DFT results

CaZnFe(AsO₄)₂(O₂) (P-1, #2) | r²SCAN+U | bandgap pressure coefficient αP -10.8 meV/GPa | calculated dE_g/d ln V 0.68 eV | calculated derivative of the smallest direct gap with respect to ln V 0.73 eV | d ln M/d ln V 0.05
α-quartz germanium dioxide (P3₁21, #152), vacancy–vacancy defect pair (V(O)–V(O)) | r²SCAN (remark: v_O–v_O(+2) may not be converged) | metastable ε(3+/2+) − Ev 0.87 eV | metastable ε(2+/+) − Ev 2.36 eV
Ca₂AuSn (Amm2, #38) | r²SCAN | principal EFG component Vzz at the Au site 38.1 ×10²¹ V/m² | gold electric field gradient (EFG) asymmetry parameter 0.00 | size of the Au NMR quadrupolar coupling CQ 503 MHz | highest ν_NQR(Au) 252 MHz
non-crystalline As₁₉Te₅₉Se₂₂ | r²SCAN with HSE06's shift | calculated optical band gap Eg from the Tauc plot 0.880 eV
LaScIr (P4/nmm), 193Ir Mössbauer spectrum | r²SCAN | Ir Mössbauer ΔEQ 5.29 mm/s | principal EFG component Vzz at the Ir site 34.3 ×10²¹ V/m² | iridium electric field gradient (EFG) asymmetry parameter 0.00
Tl₂CaPaSe₄ (P2/m, #10) | r²SCAN+rVV10 | net magnetic moment μ 0.00 μB/atom
CaY₂AgAu₂Al₃ (Amm2, #38) | r²SCAN | principal EFG component Vzz at the Au site 19.0 ×10²¹ V/m² | gold electric field gradient (EFG) asymmetry parameter 0.37 | size of the Au NMR quadrupolar coupling CQ 251 MHz | highest ν_NQR(Au) 128 MHz
Y2Ni9Ga (Cmmm) | r²SCAN+SOC | Y orbital magnetic moment (spin quantization axis along b) -0.003 μB | mL(Y) with spins along the c direction -0.002 μB
rhombohedral lanthanum aluminate (R-3c, #167), magnesium–magnesium defect pair (Mg(Al)–Mg(Al)) | PBE0 (remark: the host may rearrange around Mg_Al–Mg_Al(+2); the host may rearrange around Mg_Al–Mg_Al(+1); a level of Mg_Al–Mg_Al may be missing) | ε(2+/+) − Ev 0.55 eV
CaIrIn₄ (Pmma, #51), hole carriers | r²SCAN+SOC (remark: The undoped crystal's own electrons and holes change the coefficient by 10 μV/K or more up to 10²¹ per cm³ at 300 K, up to 10²¹ at 600 K and up to 10²¹ at 900 K, and the second set's often at heavier doping and lower temperature too. Those values hang on the overlap, and on giving electrons and holes the same relaxation time. HSE06 gives these bands no gap) | Seebeck coefficient at 600 K and a carrier concentration of 1e+18 cm⁻³ 3 μV K⁻¹ | Seebeck coefficient at 600 K and a carrier concentration of 1e+19 cm⁻³ 3 μV K⁻¹ | Seebeck coefficient at 600 K and a carrier concentration of 1e+20 cm⁻³ 3 μV K⁻¹ | Seebeck coefficient at 600 K and a carrier concentration of 1e+21 cm⁻³ 0 μV K⁻¹
V₂Pd₈Cu (C2/m, #12) | r²SCAN+SOC | magneto-crystalline anisotropy energy density K_MCA 0.33 MJ/m³ | MAE 0.16 meV per magnetic atom | anisotropy field 3.2 T | magnetic hardness parameter √(K/(μ₀M_s²)) 2.46 | theoretical maximum energy product 14 kJ/m³
Ag₄TeO₅ (I4/m, #87) | HSE06+SOC | intrinsic thermopower at 600 K with a scattering rate proportional to the density of states -702 μV K⁻¹ | intrinsic thermopower at 900 K with a scattering rate proportional to the density of states -458 μV K⁻¹
Lu2NS (P63/mmc) | r²SCAN | VLT (10 nm film) 52 %
FeNpI₆ (P-31m, #162) | r²SCAN+U+rVV10 | average Bader volume of Fe 13.1 Å³ | average Bader volume of Np 21.1 Å³ | average Bader volume of I 46.9 Å³
lanthanum zirconate (110) (Fd-3m) deposited on bismuth stannate (110) (Fd-3m) | r²SCAN+rVV10 with HSE06 band edges | conduction-band offset (film minus the substrate) 1.54 eV
Mg₈PdAu₂ (Immm, #71) | r²SCAN | size of the Au NMR quadrupolar coupling CQ 52.9 MHz | highest ν_NQR(Au) 29.7 MHz
Fe₄ZnGa₁₁ (P2/m, #10) | r²SCAN | θCW -626 K
MnCo₂GaN (P4/mmm, #123) | r²SCAN+SOC | magneto-crystalline anisotropy energy density K_MCA -1.34 MJ/m³ | MAE -0.15 meV per magnetic atom
Ni₄AuGa₃ (P4/mmm, #123), gold-197 Mössbauer spectra | r²SCAN | Au Mössbauer ΔEQ -1.01 mm/s | principal EFG component Vzz at the Au site -9.57 ×10²¹ V/m² | gold electric field gradient (EFG) asymmetry parameter 0.00
Ti2Pd2Au2InAl (P-4m2) | r²SCAN | size of the Au NMR quadrupolar coupling CQ 44.9 MHz | highest ν_NQR(Au) 22.6 MHz
SrPtBi₂ (Cmmm, #65) | r²SCAN+rVV10 | principal EFG component Vzz at the Pt site 33.4 ×10²¹ V/m² | platinum electric field gradient (EFG) asymmetry parameter 0.35
FeCo₃Ir₄ (I4/mmm, #139) | r²SCAN+SOC | mL(Ir) with spins along the c direction 0.048 μB | local orbital moment on Ir for spin quantisation along the a axis 0.058 μB
Bi₄Te₃Se₃ (R3m, #160), free carriers (electrons) | r²SCAN+SOC (remark: The undoped crystal's own electrons and holes change the coefficient by 10 μV/K or more up to 10¹⁹ per cm³ at 300 K, up to 10¹⁹ at 600 K and up to 10²⁰ at 900 K, and the second set's often at heavier doping and lower temperature too. Those values, of which some even have their sign reversed, hang on the gap, and on giving electrons and holes the same relaxation time. r2SCAN usually makes a gap too narrow. HSE06 gives these bands a gap of 0.17 eV) | Seebeck coefficient at 900 K and a carrier concentration of 1e+18 cm⁻³ -5 μV K⁻¹ | Seebeck coefficient at 900 K and a carrier concentration of 1e+19 cm⁻³ -28 μV K⁻¹
Ba₂MnPt₃Sb₄ (P-4m2, #115) | r²SCAN+rVV10 | principal EFG component Vzz at the Mn site -0.18 ×10²¹ V/m²